{"compound": "gas-phase abstraction reaction of B(CH3)3 with NH2 to give B(CH2)(CH3)2 and NH3", "method": "transition-state theory with Eckart tunneling on ωB97M-V//ωB97X-D3(BJ)", "common logarithm of the high-pressure limiting rate coefficient in cm³ molecule⁻¹ s⁻¹ at 100 °C": -15.9, "common logarithm of the high-pressure limiting rate coefficient in cm³ molecule⁻¹ s⁻¹ at 200 °C": -15.3, "common logarithm of the high-pressure limiting rate coefficient in cm³ molecule⁻¹ s⁻¹ at 300 °C": -14.9, "common logarithm of the high-pressure limiting rate coefficient in cm³ molecule⁻¹ s⁻¹ at 400 °C": -14.5}
{"compound": "reaction of NbF3I2 with HI to form NbF2I3 and HF in the gas phase", "method": "transition-state theory with Eckart tunneling on PW6B95-D3(BJ)//ωB97X-D3(BJ)", "remark": "the same calculation in ωB97M-V missed its lab check on rates", "common logarithm of the high-pressure limiting rate coefficient in cm³ molecule⁻¹ s⁻¹ at 100 °C": -18.8, "common logarithm of the high-pressure limiting rate coefficient in cm³ molecule⁻¹ s⁻¹ at 200 °C": -17.8, "common logarithm of the high-pressure limiting rate coefficient in cm³ molecule⁻¹ s⁻¹ at 300 °C": -17.1, "common logarithm of the high-pressure limiting rate coefficient in cm³ molecule⁻¹ s⁻¹ at 400 °C": -16.6}
{"compound": "the gas-phase abstraction YCl3 + SiCl3 → YCl2 + SiCl4", "method": "transition-state theory with Eckart tunneling on PBE0-D3(BJ)//ωB97X-D3(BJ)", "remark": "not checked against measurements; in ωB97M-V at 300 °C it's limited by the products' separation, so only an upper bound; overstated, as the saddle lies below the reactants", "common logarithm of the high-pressure limiting rate coefficient in cm³ molecule⁻¹ s⁻¹ at 100 °C": -18.9, "common logarithm of the high-pressure limiting rate coefficient in cm³ molecule⁻¹ s⁻¹ at 200 °C": -17.0, "common logarithm of the high-pressure limiting rate coefficient in cm³ molecule⁻¹ s⁻¹ at 300 °C": -15.8, "common logarithm of the high-pressure limiting rate coefficient in cm³ molecule⁻¹ s⁻¹ at 400 °C": -14.9}
{"compound": "reaction of Pt(CH2CHCH2)2 with HI to form Pt(CH2CHCH2)I and CH3CHCH2 in the gas phase", "method": "transition-state theory with Eckart tunneling on CCSD(T)//ωB97X-D3(BJ)", "remark": "the same calculation in ωB97M-V missed its lab check on rates; its basis overbinds saddles with such heavy atoms, so the barrier is probably too low", "common logarithm of the high-pressure limiting rate coefficient in cm³ molecule⁻¹ s⁻¹ at 100 °C": -16.4, "common logarithm of the high-pressure limiting rate coefficient in cm³ molecule⁻¹ s⁻¹ at 200 °C": -15.7, "common logarithm of the high-pressure limiting rate coefficient in cm³ molecule⁻¹ s⁻¹ at 300 °C": -15.2, "common logarithm of the high-pressure limiting rate coefficient in cm³ molecule⁻¹ s⁻¹ at 400 °C": -14.9}
{"compound": "gas-phase protolysis NbH3Cp2 + CH3OH → NbH2(CH3O)Cp2 + H2", "method": "transition-state theory with Eckart tunneling on r2SCAN-D4//ωB97X-D3(BJ)", "remark": "the same calculation in ωB97M-V missed its lab check on rates", "common logarithm of the high-pressure limiting rate coefficient in cm³ molecule⁻¹ s⁻¹ at 100 °C": -32.4, "common logarithm of the high-pressure limiting rate coefficient in cm³ molecule⁻¹ s⁻¹ at 200 °C": -28.6, "common logarithm of the high-pressure limiting rate coefficient in cm³ molecule⁻¹ s⁻¹ at 300 °C": -26.0, "common logarithm of the high-pressure limiting rate coefficient in cm³ molecule⁻¹ s⁻¹ at 400 °C": -24.2}
{"compound": "gas-phase formation of MoO2(C2H5)I and Al(C2H5)2I from MoO2I2 and Al(C2H5)3 via ligand exchange", "method": "transition-state theory with Eckart tunneling on r2SCAN-D4//ωB97X-D3(BJ)", "remark": "not checked against measurements; overstated, as the saddle lies below the reactants", "common logarithm of the high-pressure limiting rate coefficient in cm³ molecule⁻¹ s⁻¹ at 100 °C": -10.4, "common logarithm of the high-pressure limiting rate coefficient in cm³ molecule⁻¹ s⁻¹ at 200 °C": -11.7, "common logarithm of the high-pressure limiting rate coefficient in cm³ molecule⁻¹ s⁻¹ at 300 °C": -12.5, "common logarithm of the high-pressure limiting rate coefficient in cm³ molecule⁻¹ s⁻¹ at 400 °C": -13.1}
{"compound": "the gas-phase protolysis MoO2F2 + (CH3)2NNH2 → MoO2(CH3N(CH3)NH)F + HF", "method": "transition-state theory with Eckart tunneling on CCSD(T)//ωB97X-D3(BJ)", "remark": "the same calculation in ωB97M-V missed its lab check on rates; its basis overbinds saddles with such heavy atoms, so the barrier is probably too low", "common logarithm of the high-pressure limiting rate coefficient in cm³ molecule⁻¹ s⁻¹ at 100 °C": -14.2, "common logarithm of the high-pressure limiting rate coefficient in cm³ molecule⁻¹ s⁻¹ at 200 °C": -14.5, "common logarithm of the high-pressure limiting rate coefficient in cm³ molecule⁻¹ s⁻¹ at 300 °C": -14.6, "common logarithm of the high-pressure limiting rate coefficient in cm³ molecule⁻¹ s⁻¹ at 400 °C": -14.7}
{"compound": "the gas-phase protolysis Pt(acac)2 + (CH3)3CNH2 → Pt((CH3)3CNH)(acac) + Hacac", "system": "Hacac: acetylacetone (enol), acac: acetylacetonate", "method": "transition-state theory with Eckart tunneling on PBE0-D3(BJ)//ωB97X-D3(BJ)", "remark": "the same calculation in ωB97M-V missed its lab check on rates", "common logarithm of the high-pressure limiting rate coefficient in cm³ molecule⁻¹ s⁻¹ at 100 °C": -27.3, "common logarithm of the high-pressure limiting rate coefficient in cm³ molecule⁻¹ s⁻¹ at 200 °C": -24.4, "common logarithm of the high-pressure limiting rate coefficient in cm³ molecule⁻¹ s⁻¹ at 300 °C": -22.8, "common logarithm of the high-pressure limiting rate coefficient in cm³ molecule⁻¹ s⁻¹ at 400 °C": -21.7}
{"compound": "gas-phase abstraction Nb((CH3)3CN)(N(CH3)2)3 + CH3 → Nb((CH3)3CN)(CH3NCH2)(N(CH3)2)2 + CH4", "method": "transition-state theory with Eckart tunneling on ωB97M-V//ωB97X-D3(BJ)", "remark": "not checked against measurements", "common logarithm of the high-pressure limiting rate coefficient in cm³ molecule⁻¹ s⁻¹ at 100 °C": -17.2, "common logarithm of the high-pressure limiting rate coefficient in cm³ molecule⁻¹ s⁻¹ at 200 °C": -16.3, "common logarithm of the high-pressure limiting rate coefficient in cm³ molecule⁻¹ s⁻¹ at 300 °C": -15.7, "common logarithm of the high-pressure limiting rate coefficient in cm³ molecule⁻¹ s⁻¹ at 400 °C": -15.3}
{"compound": "the gas-phase ligand exchange GaH(CH3)2 + AlH3 → GaH2(CH3) + AlH2(CH3)", "method": "transition-state theory with Eckart tunneling on PW6B95-D3(BJ)//ωB97X-D3(BJ)", "remark": "not checked against measurements; in ωB97M-V at 300 °C it's limited by collisions, so only an upper bound; overstated, as the saddle lies below the reactants", "common logarithm of the high-pressure limiting rate coefficient in cm³ molecule⁻¹ s⁻¹ at 100 °C": -9.3, "common logarithm of the high-pressure limiting rate coefficient in cm³ molecule⁻¹ s⁻¹ at 200 °C": -9.3, "common logarithm of the high-pressure limiting rate coefficient in cm³ molecule⁻¹ s⁻¹ at 300 °C": -9.3, "common logarithm of the high-pressure limiting rate coefficient in cm³ molecule⁻¹ s⁻¹ at 400 °C": -9.4}
{"compound": "the gas-phase ligand exchange W((CH3)3CN)2(N(CH3)2)2 + SiH2Cl2 → W((CH3)3CN)2(N(CH3)2)Cl + SiH2ClN(CH3)2", "method": "transition-state theory with Eckart tunneling on PBE0-D3(BJ)//ωB97X-D3(BJ)", "remark": "not checked against measurements; overstated, as the saddle lies below the reactants", "common logarithm of the high-pressure limiting rate coefficient in cm³ molecule⁻¹ s⁻¹ at 100 °C": -18.9, "common logarithm of the high-pressure limiting rate coefficient in cm³ molecule⁻¹ s⁻¹ at 200 °C": -18.6, "common logarithm of the high-pressure limiting rate coefficient in cm³ molecule⁻¹ s⁻¹ at 300 °C": -18.3, "common logarithm of the high-pressure limiting rate coefficient in cm³ molecule⁻¹ s⁻¹ at 400 °C": -18.1}
{"compound": "gas-phase protolysis MnCp2 + HBr → MnCpBr + CpH", "method": "transition-state theory with Eckart tunneling on PBE0-D3(BJ)//ωB97X-D3(BJ)", "remark": "the same calculation in ωB97M-V missed its lab check on rates; a ground state's spin is unsure", "common logarithm of the high-pressure limiting rate coefficient in cm³ molecule⁻¹ s⁻¹ at 100 °C": -13.5, "common logarithm of the high-pressure limiting rate coefficient in cm³ molecule⁻¹ s⁻¹ at 200 °C": -13.4, "common logarithm of the high-pressure limiting rate coefficient in cm³ molecule⁻¹ s⁻¹ at 300 °C": -13.3, "common logarithm of the high-pressure limiting rate coefficient in cm³ molecule⁻¹ s⁻¹ at 400 °C": -13.2}
{"compound": "gas-phase abstraction Rh(MeCp)(chd) + F → Rh(cyclo[CH2CHCHCHCHCH])(MeCp) + HF", "system": "chd: 1,3-cyclohexadiene", "method": "transition-state theory with Eckart tunneling on PBE0-D3(BJ)//ωB97X-D3(BJ)", "remark": "not checked against measurements; in ωB97M-V at 300 °C it's limited by collisions, so only an upper bound; overstated, as the saddle lies below the reactants", "common logarithm of the high-pressure limiting rate coefficient in cm³ molecule⁻¹ s⁻¹ at 100 °C": -9.3, "common logarithm of the high-pressure limiting rate coefficient in cm³ molecule⁻¹ s⁻¹ at 200 °C": -9.2, "common logarithm of the high-pressure limiting rate coefficient in cm³ molecule⁻¹ s⁻¹ at 300 °C": -9.2, "common logarithm of the high-pressure limiting rate coefficient in cm³ molecule⁻¹ s⁻¹ at 400 °C": -9.2}
{"compound": "gas-phase formation of NbClI4 and SiCl3I from NbI5 and SiCl4 via ligand exchange", "method": "transition-state theory with Eckart tunneling on r2SCAN-D4//ωB97X-D3(BJ)", "remark": "not checked against measurements", "common logarithm of the high-pressure limiting rate coefficient in cm³ molecule⁻¹ s⁻¹ at 100 °C": -30.6, "common logarithm of the high-pressure limiting rate coefficient in cm³ molecule⁻¹ s⁻¹ at 200 °C": -27.5, "common logarithm of the high-pressure limiting rate coefficient in cm³ molecule⁻¹ s⁻¹ at 300 °C": -25.4, "common logarithm of the high-pressure limiting rate coefficient in cm³ molecule⁻¹ s⁻¹ at 400 °C": -23.9}
{"compound": "gas-phase insertion SiH(N(CH3)2)3 + SiF2 → CH3N(CH3)Si(N(CH3)2)(SiHF2)N(CH3)CH3", "method": "transition-state theory with Eckart tunneling on PW6B95-D3(BJ)//ωB97X-D3(BJ)", "remark": "the same calculation in ωB97M-V missed its lab check on rates; may be far slower at low pressure", "common logarithm of the high-pressure limiting rate coefficient in cm³ molecule⁻¹ s⁻¹ at 100 °C": -23.8, "common logarithm of the high-pressure limiting rate coefficient in cm³ molecule⁻¹ s⁻¹ at 200 °C": -21.9, "common logarithm of the high-pressure limiting rate coefficient in cm³ molecule⁻¹ s⁻¹ at 300 °C": -20.6, "common logarithm of the high-pressure limiting rate coefficient in cm³ molecule⁻¹ s⁻¹ at 400 °C": -19.7}
{"compound": "the gas-phase ligand exchange Pt(CH3)3Cp + SiH3N(CH3)2 → Pt(N(CH3)2)(CH3)2Cp + SiH3CH3", "method": "transition-state theory with Eckart tunneling on PBE0-D3(BJ)//ωB97X-D3(BJ)", "remark": "not checked against measurements", "common logarithm of the high-pressure limiting rate coefficient in cm³ molecule⁻¹ s⁻¹ at 100 °C": -41.6, "common logarithm of the high-pressure limiting rate coefficient in cm³ molecule⁻¹ s⁻¹ at 200 °C": -36.4, "common logarithm of the high-pressure limiting rate coefficient in cm³ molecule⁻¹ s⁻¹ at 300 °C": -33.0, "common logarithm of the high-pressure limiting rate coefficient in cm³ molecule⁻¹ s⁻¹ at 400 °C": -30.6}
{"compound": "gas-phase protolysis Pt(CH3)CpCl2 + HCl → PtCpCl3 + CH4", "method": "transition-state theory with Eckart tunneling on PBE0-D3(BJ)//ωB97X-D3(BJ)", "remark": "the same calculation in ωB97M-V missed its lab check on rates", "common logarithm of the high-pressure limiting rate coefficient in cm³ molecule⁻¹ s⁻¹ at 100 °C": -34.9, "common logarithm of the high-pressure limiting rate coefficient in cm³ molecule⁻¹ s⁻¹ at 200 °C": -30.2, "common logarithm of the high-pressure limiting rate coefficient in cm³ molecule⁻¹ s⁻¹ at 300 °C": -27.1, "common logarithm of the high-pressure limiting rate coefficient in cm³ molecule⁻¹ s⁻¹ at 400 °C": -24.9}
{"compound": "MoO2I2(g) + (CH3)2NNH2(g) → MoO2(CH3N(CH3)NH)I(g) + HI(g)", "method": "transition-state theory with Eckart tunneling on ωB97M-V//ωB97X-D3(BJ)", "remark": "this method missed its lab check on rates", "common logarithm of the high-pressure limiting rate coefficient in cm³ molecule⁻¹ s⁻¹ at 100 °C": -17.0, "common logarithm of the high-pressure limiting rate coefficient in cm³ molecule⁻¹ s⁻¹ at 200 °C": -16.8, "common logarithm of the high-pressure limiting rate coefficient in cm³ molecule⁻¹ s⁻¹ at 300 °C": -16.6, "common logarithm of the high-pressure limiting rate coefficient in cm³ molecule⁻¹ s⁻¹ at 400 °C": -16.5}
{"compound": "the gas-phase protolysis SiH2(OCH3)2 + H2 → SiH3OCH3 + CH3OH", "method": "transition-state theory with Eckart tunneling on PW6B95-D3(BJ)//ωB97X-D3(BJ)", "remark": "the same calculation in ωB97M-V missed its lab check on rates", "common logarithm of the high-pressure limiting rate coefficient in cm³ molecule⁻¹ s⁻¹ at 100 °C": -42.1, "common logarithm of the high-pressure limiting rate coefficient in cm³ molecule⁻¹ s⁻¹ at 200 °C": -35.8, "common logarithm of the high-pressure limiting rate coefficient in cm³ molecule⁻¹ s⁻¹ at 300 °C": -31.6, "common logarithm of the high-pressure limiting rate coefficient in cm³ molecule⁻¹ s⁻¹ at 400 °C": -28.7}
{"compound": "gas-phase ligand exchange Rh(Me-amd)(CO)2 + GeH4 → RhH(CO)2 + GeH3N(C(CH3)(NCH3))(CH3)", "system": "Me-amd: N,N'-dimethylacetamidinate", "method": "transition-state theory with Eckart tunneling on PW6B95-D3(BJ)//ωB97X-D3(BJ)", "remark": "not checked against measurements", "common logarithm of the high-pressure limiting rate coefficient in cm³ molecule⁻¹ s⁻¹ at 100 °C": -23.9, "common logarithm of the high-pressure limiting rate coefficient in cm³ molecule⁻¹ s⁻¹ at 200 °C": -20.9, "common logarithm of the high-pressure limiting rate coefficient in cm³ molecule⁻¹ s⁻¹ at 300 °C": -19.5, "common logarithm of the high-pressure limiting rate coefficient in cm³ molecule⁻¹ s⁻¹ at 400 °C": -18.6}
{"compound": "reaction of MoOCl4 with PH3 to form MoO(PH2)Cl3 and HCl in the gas phase", "method": "transition-state theory with Eckart tunneling on CCSD(T)//ωB97X-D3(BJ)", "remark": "the same calculation in ωB97M-V missed its lab check on rates; its basis overbinds saddles with such heavy atoms, so the barrier is probably too low", "common logarithm of the high-pressure limiting rate coefficient in cm³ molecule⁻¹ s⁻¹ at 100 °C": -22.0, "common logarithm of the high-pressure limiting rate coefficient in cm³ molecule⁻¹ s⁻¹ at 200 °C": -20.2, "common logarithm of the high-pressure limiting rate coefficient in cm³ molecule⁻¹ s⁻¹ at 300 °C": -19.0, "common logarithm of the high-pressure limiting rate coefficient in cm³ molecule⁻¹ s⁻¹ at 400 °C": -18.1}
{"compound": "gas-phase insertion reaction of GeH2 with MoO2Cl2 giving MoO2(GeH2Cl)Cl", "method": "transition-state theory with Eckart tunneling on PBE0-D3(BJ)//ωB97X-D3(BJ)", "remark": "the same calculation in ωB97M-V missed its lab check on rates; in ωB97M-V at 300 °C it's limited by collisions, so only an upper bound; overstated, as the saddle lies below the reactants; may be far slower at low pressure", "common logarithm of the high-pressure limiting rate coefficient in cm³ molecule⁻¹ s⁻¹ at 100 °C": -9.5, "common logarithm of the high-pressure limiting rate coefficient in cm³ molecule⁻¹ s⁻¹ at 200 °C": -9.5, "common logarithm of the high-pressure limiting rate coefficient in cm³ molecule⁻¹ s⁻¹ at 300 °C": -9.4, "common logarithm of the high-pressure limiting rate coefficient in cm³ molecule⁻¹ s⁻¹ at 400 °C": -9.4}
{"compound": "gas-phase abstraction Rh(MeCp)(chd) + CH3 → Rh(cyclo[C(CH2)CHCHCHCH])(chd) + CH4", "system": "chd: 1,3-cyclohexadiene", "method": "transition-state theory with Eckart tunneling on PBE0-D3(BJ)//ωB97X-D3(BJ)", "remark": "not checked against measurements", "common logarithm of the high-pressure limiting rate coefficient in cm³ molecule⁻¹ s⁻¹ at 100 °C": -16.8, "common logarithm of the high-pressure limiting rate coefficient in cm³ molecule⁻¹ s⁻¹ at 200 °C": -16.2, "common logarithm of the high-pressure limiting rate coefficient in cm³ molecule⁻¹ s⁻¹ at 300 °C": -15.7, "common logarithm of the high-pressure limiting rate coefficient in cm³ molecule⁻¹ s⁻¹ at 400 °C": -15.3}
{"compound": "the gas-phase protolysis WOF4 + HN(CH3)2 → WO(N(CH3)2)F3 + HF", "method": "transition-state theory with Eckart tunneling on PBE0-D3(BJ)//ωB97X-D3(BJ)", "remark": "the same calculation in ωB97M-V missed its lab check on rates", "common logarithm of the high-pressure limiting rate coefficient in cm³ molecule⁻¹ s⁻¹ at 100 °C": -17.6, "common logarithm of the high-pressure limiting rate coefficient in cm³ molecule⁻¹ s⁻¹ at 200 °C": -16.8, "common logarithm of the high-pressure limiting rate coefficient in cm³ molecule⁻¹ s⁻¹ at 300 °C": -16.2, "common logarithm of the high-pressure limiting rate coefficient in cm³ molecule⁻¹ s⁻¹ at 400 °C": -15.8}